Simulation summary

With rev-vdW-DF2 on r2SCAN+rVV10 geometries, we obtain for individual Bi atom on a free-standing 1H-MoSe2 monolayer in which O occupies one Se site of the upper Se plane (remark: not checked against measurements; assumes that the spin changes freely) a crossing barrier from the upper face to the lower face, with the landed adatom as initial state of 4.98 eV and a penetration barrier from below, relative to the landing site of 4.79 eV.

With r2SCAN+rVV10, we obtain for the (0001) face of HfSe2 (P-3m1, No. 164) (1T, 18.6 Å slab relaxed in the 1×1 in-plane cell, split between atomic planes 3.10 Å apart, Se on both outer faces) (remark: may be a surface state) an ionization energy from the highest occupied level of 5.88 eV.

With HSE06 on r2SCAN geometries, we obtain for an O atom (bonded to 4 Zn; 3.04 Å from the defect) at an O vacancy holding one H (charge -1; as H on metal; the missing O was bonded to 4 Zn; nearest metals Zn at 1.6 Å, Zn at 1.7 Å, Zn at 1.7 Å, Zn at 2.2 Å and Zn at 3.5 Å) in amorphous oxide of Ga and Zn in the atomic ratio 1:5 (remark: such values missed their lab check; a learned potential made the glass; metals trap two of the electrons, and in HSE06 such forms are almost never as stable as charge +1) a ¹⁷O quadrupolar coupling constant C_Q of -1.98 MHz.

Calculations on a free-standing (010) slab, 3.96 nm thick, of ZrSi2 (Cmcm, No. 63) (26 atomic planes, both surfaces ending in Si 2.14 Å above the adjacent Zr plane as cut, current in the [001] direction at 300 K, from atomic-sphere projections) with r2SCAN yield a relative contribution of atomic layer 7 from the top (zirconium) to the ballistic conductance of 5.0 %, a relative contribution of atomic layer 8 from the top (silicon) to the ballistic conductance of 1.0 %, a relative contribution of atomic layer 9 from the top (silicon) to the ballistic conductance of 0.9 %, a relative contribution of atomic layer 10 from the top (zirconium) to the ballistic conductance of 5.7 %, a relative contribution of atomic layer 11 from the top (silicon) to the ballistic conductance of 2.3 % and a relative contribution of atomic layer 12 from the top (zirconium) to the ballistic conductance of 6.0 %.

With r2SCAN+rVV10, we obtain for PH3 adsorbed on the Cu(100)-c(2×2)-Cl adlayer surface (θ_Cl = 0.5 ML, 4-fold hollow sites) (molecularly adsorbed at 0.99 per nm²) a total Bader charge summed over the adsorbate atoms, net of nuclear charge of 0.02 e and a change in work function on adsorption (ΔΦ) of -0.18 eV.

Calculations on the Si–H bond-breaking reaction of SiH(GeH3)(OH)–H, a cluster model for SiGe, with HF2⁻(aq) (extra explicit waters: 3, etchant: 1 M, mechanism: associative) with B3LYP-D4/C-PCM (remark: this method missed its lab check) yield a G(top) − G(bottom) at 25 °C for the two points that set the ωB97M-V barrier of 61.7 kJ/mol.

With DD-PBE0 on HSE06 geometries, we obtain for the S_P-V_Ga associate in GaP (charge -1, spin 1/2, about Cs symmetry, nucleus: S with 3 Ga at 2.34 to 2.35 Å, part of the defect, 3.77 Å from the atom with the most spin) (remark: the isotropic part lacks core polarization) an A_iso(³³S) of -0.91 MHz and a uniaxial hyperfine constant (A∥ − a)/2 of sulfur-33 of 0.36 MHz.

Calculations on vacancy-mediated migration of yttrium in Mo (Im-3m, No. 229) (on the Mo sublattice, in a pair with one Mo vacancy) with RPBE on r2SCAN geometries (remark: not checked against measurements) yield a migration barrier in all three dimensions of 1.54 eV, a maximum saddle-point energy of the dopant-moving jumps, with the lowest dopant–vacancy pair as zero of 0.30 eV and a vacancy–solute binding energy, positive for attraction of 0.60 eV.

Calculations on one impact of a neutral 5 eV H atom on clean (-111) surface of monoclinic HfO2 (normal incidence, impact line 0.80 Å from an O atom 1.2 Å below the top and 1.59 Å from a Hf atom 1.2 Å below the top, slab at 0 K) with PBEsol on r2SCAN geometries (remark: not checked against measurements; one trajectory, not a mean; too near zero to tell its sign) yield a permanent energy change from the H impact (relaxed slab with the H and any ejected species at rest, vs. untouched slab and free projectile) of 0.01 eV.

Calculations on an O atom (bonded to 1 In, 1 Ga and 1 Zn; 3.19 Å from the defect) at an O vacancy with one H 2.9 Å away (charge -1; as H on metal; the missing O was bonded to 3 In; the metals nearest to the vacant site are In at 1.9 Å, In at 1.9 Å, In at 2.0 Å, Zn at 2.9 Å and Ga at 3.5 Å) in InGaZnO4 quenched into the amorphous state at 3 K ps⁻¹ with LAK on r2SCAN geometries (remark: such values missed their lab check; a learned potential made the glass; metals trap two of the electrons, and in HSE06 such forms are almost never as stable as charge +1; includes a lasting rearrangement of the glass) yield a ¹⁷O quadrupolar coupling constant C_Q of 4.31 MHz.

Calculations on aqueous-phase scission of the silicon–oxygen bond in Si(OSiH3)(OH)2-OH (a molecular model for SiO2) by the H2PO4⁻ ion (extra explicit waters: 3, etchant: 1 M, mechanism: associative) with ωB97M-V/SMD//B3LYP-D4 (remark: this method missed its lab check) yield a ΔG‡(25 °C, largest rise from reactants or any earlier minimum) of 47.0 kJ/mol, a decadic logarithm of the Eyring–Polanyi rate per bond in s⁻¹ at 25 °C with etchant at 1 mol dm⁻³ of 4.6 and a per-bond log_10(k_TST/L mol⁻¹ s⁻¹) at 25 °C in the dilute limit of 4.6.

With DD-PBE0 on HSE06 geometries, we obtain for the Bi_Ge-V_Ge associate in Ge (at the measured lattice, charge 0, spin 1/2, about Cs symmetry, nucleus: Ge with 4 Ge at 2.44 to 2.46 Å, 4.18 Å from the atom with the most spin, mean of 2 alike) (remark: probably depends on the cell's size; sensitive to the k-mesh) an integrated spin magnetization in the atom's Voronoi volume of 0.017 electrons.

With HSE06, we obtain for Al on Si's site next to Ga on Si's site in alpha-quartz SiO2 (P3221) (charge -1, spin 1/2, about C1 symmetry, nucleus: O with 1 Si at 1.58 Å and 1 Al at 1.71 Å, 2.71 Å from the atom with the most spin) an a_iso(¹⁷O) of -8.58 MHz, an anisotropic ¹⁷O hyperfine coupling constant b (A∥ = a + 2b) of -6.43 MHz, an e²qQ/h for ¹⁷O of -3.50 MHz, an asymmetry of the EFG tensor of 0.11, an integrated spin magnetization in the atom's Voronoi volume of 0.034 electrons and a spin-up minus spin-down s occupation in the atom's PAW sphere of 0.001 electrons.

With HSE06, we obtain for the Ge_Ga-Ti_Ga associate in beta-Ga2O3 (charge +1, spin 1/2, on the Ga site with 4 O at a mean 1.84 Å and the Ga site with 6 O at a mean 2.00 Å, about C1 symmetry, nucleus: Ga with 4 O at 1.82 to 1.88 Å, 3.32 Å from the atom with the most spin) (remark: rough, as it's sensitive to the k-mesh; the isotropic part lacks core polarization) a ⁶⁹Ga A-tensor eigenvalue of least magnitude of 42.9 MHz, a ⁶⁹Ga principal hyperfine coupling constant (second largest in magnitude) of 43.3 MHz and a largest-magnitude principal value of the ⁶⁹Ga hyperfine tensor of 47.1 MHz.

Calculations on a surface Ru atom (bonded to 3 H and 9 Ru, and to P of the adsorbate; 0.4 Å above the adsorbate-free surface's top heavy atom) beside intact adsorbed PCl3 on Ru(0001) slab with H adatoms in threefold fcc sites at full monolayer coverage (at a coverage of 0.99/nm²) with PBEsol ΔSCF on r2SCAN+rVV10 geometries (remark: its lab check passed, but had no case like this) yield a Ru 3d5/2 core-level binding energy relative to EF (calibrated against one experimental peak) of 279.96 eV and a Ru 3d5/2 core-level shift with respect to the substrate line of -0.03 eV.

Calculations on an O atom (bonded to 2 In and 2 Zn; 2.91 Å from the defect) at an O vacancy (charge 0; the missing O was bonded to 3 In; nearest metals In at 1.8 Å, In at 2.0 Å, In at 2.5 Å, Zn at 3.4 Å and Ga at 3.5 Å) in a-InGaZnO (In:Ga:Zn = 2:3:1) with LAK on r2SCAN geometries (remark: such values missed their lab check; a learned potential made the glass) yield a ¹⁷O quadrupolar coupling constant C_Q of 2.47 MHz.

With ωB97M-V/SMD//B3LYP-D4 with no outer waters, we obtain for the aqueous conversion of [Hf(C4H4O4)(OH)2(H2O)2] (octahedral, singlet, ligand bound by 2 carboxyl O) to [Hf(C4H4O4)(OH)2(H2O)3] (pentagonal bipyramidal, singlet, ligand bound by 2 carboxyl O) (balanced by liquid water; ligand, in any protonation state: succinate) (remark: not checked against measurements) a standard-state Gibbs free energy change (25 °C) of 20.2 kJ/mol.

Calculations on a Ga atom (neighbours O at 1.83, 1.90 and 1.91 Å; nearest metal Ga at 3.12 Å; 1.72 Å from the defect) with the most spin in its sphere at an O vacancy holding one H (charge 0; as H on metal; the missing O was bonded to 3 Ga; nearest metals Ga at 1.7 Å, Ga at 1.9 Å, Ga at 2.3 Å, Zn at 3.4 Å and Zn at 3.7 Å) in amorphous Ga-Zn oxide (Ga:Zn = 1:2) with HSE06 on r2SCAN geometries (remark: not checked against measurements; a learned potential made the glass; it may ionize in a larger cell; this method's Ga and In couplings were 30 to 70% too small in two measured radicals; the isotropic part lacks core polarization; this form is never the stable one in HSE06) yield a ⁶⁹Ga isotropic HFC constant of 3274 MHz, a smallest-magnitude principal component of the ⁶⁹Ga HFC tensor of 3209 MHz, an intermediate-magnitude ⁶⁹Ga A-tensor principal component of 3210 MHz and a largest-magnitude principal value of the ⁶⁹Ga hyperfine tensor of 3404 MHz.

With r2SCAN, we obtain for a Ge dangling bond bonded to two Si atoms and one Ge atom near the interface between SiO2 and fully relaxed Si0.5Ge0.5(001) (0.5 Å into the Si0.5Ge0.5 from interface 2, total charge 0, reaction: Ge-H + HF → Ge-F + H2) (remark: one path at one site in one model; the products have a lower arrangement; only H's modes are counted; not checked against measurements) a zero-point energy correction to the forward activation energy, with hydrogen of -0.129 eV, a ΔE_ZPE‡ (forward, D) of -0.091 eV, a change in reverse barrier height due to zero-point energy, H case of -0.048 eV, a ZPE correction to the reverse activation energy (D) of -0.034 eV, a ΔE_ZPE (reaction, H) of -0.082 eV and a ΔE_ZPE (reaction, D) of -0.058 eV.

With transition-state theory on HSE06-D3(BJ)//r2SCAN+rVV10, we obtain for the etch step CF4(g) → CF3 (on 1 O and 1 Sr) + F (on 4 Sr and 1 Ti), with the surface's Ti-O, Sr-O and Sr-O parted (CF4 breaking its C-F bond) on bare tetragonal SrTiO3(001), SrO-ended (1.21 nm² cell) (remark: not checked against measurements) a log10 of the gas-surface reaction rate per open site in s⁻¹ at 1 Torr and 25 °C, gas phase as the initial state of -23.5, a log10 of the gas-surface reaction rate per open site in s⁻¹ at 1 Torr and 250 °C, gas phase as the initial state of -12.4, a log10 of the gas-surface reaction rate per open site in s⁻¹ at 1 Torr and 600 °C, gas phase as the initial state of -6.2, a lg(k/s⁻¹) at 25 °C, reactant already adsorbed of -17.1, a lg(k/s⁻¹) at 250 °C, reactant already adsorbed of -4.6 and a lg(k/s⁻¹) at 600 °C, reactant already adsorbed of 2.2.

Calculations on P21/c monoclinic Hf0.5Zr0.5O2 with cation-site Y (3.12%) and anion-site H (1.56%) (zero pressure, one Zr16Hf15YO63H SQS) with r2SCAN+rVV10 yield a mean Bader charge on Y atoms of 2.21 e.

With LDA, we obtain for a bilayer of H-MoSeTe (Se-Mo-Te from the bottom) sliding from AbA BcB to AbA CaC stacking (stacking order: bottom → top, anions: uppercase) (remark: not checked against measurements) a lattice constant (fixed at the monolayer value) of 3.355 Å, a change in the electrostatic potential offset (upper vacuum plateau minus lower) of 141.7 mV, a reversible 2D polarisation P⊥ (half the absolute change in perpendicular dipole moment per unit area) of 0.627 pC/m, an energy barrier to interlayer sliding away from AbA BcB stacking order of 29.39 meV per unit cell, a sliding barrier per area (out of AbA BcB stacking) of 3.015 meV/Å² and a barrier height ΔE for sliding out of the AbA CaC registry of 17.16 meV per unit cell.

With rev-vdW-DF2, we obtain for an adlayer of atomic Al on Al/Cu-terminated θ-CuAl2(101) (in-plane cell area 1.41 nm²) a φ (coverage 0.7 nm⁻²) of 4.50 eV, a mean Bader partial charge summed over each adsorbate, at 0.7 adsorbates per square nanometer of 0.23 e, a φ (coverage 2.1 nm⁻²) of 4.38 eV, a mean Bader partial charge summed over each adsorbate, at 2.1 adsorbates per square nanometer of 0.10 e, a φ (coverage 4.3 nm⁻²) of 4.20 eV and a mean Bader partial charge summed over each adsorbate, at 4.3 adsorbates per square nanometer of 0.10 e.

With ωB97X-D3(BJ), we obtain for the pre-reaction complex of the gas-phase protolysis RhF6 + CH3C(O)OH → Rh(CH3C(O)O)F5 + HF (on the quartet potential energy surface) a Rh–F separation for the bond that undergoes scission in the reaction of 2.02 Å, a rhodium-fluorine bond order from Mayer analysis for the bond that the reaction breaks of 0.42, a H–O separation for the bond that undergoes scission in the reaction of 1.20 Å, a hydrogen-oxygen bond order from Mayer analysis for the bond that the reaction breaks of 0.50, a Rh-O bond distance (bond that forms during the reaction) of 3.72 Å and a Mayer bond index of the Rh-O bond that the reaction creates of 0.00.